First-principles data

crystal, space group, theory, density of states within about 0.4 eV of the Fermi energy [states/eV per atom]
PtPd2Ag3, P-3m1, HSE06, 0.440